Simulation summary

DFT-PBEsol predicts that PdCu4In (Cmmm) has a volume of 13.4 Å³/atom. DFT (r2SCAN) gives Zr₄Nb₄Al₃Ga (#38) a volume of 19.3 Å³/atom. hybrid DFT (HSE06) predicts that PbSWO₆ (#143) has a calculated band gap of 4.11 eV. DFT-PBEsol gives Ba₂Nb₂O₇ (#12) a hole mass (harmonic mean over directions) of 2.568 m_e, a shear modulus (Hill average) of 15.48 GPa, a Young's modulus (Hill average) of 42.43 GPa, a Poisson's ratio (Hill average) of 0.370 and a longitudinal speed of sound in a polycrystal of 4.166 km/s.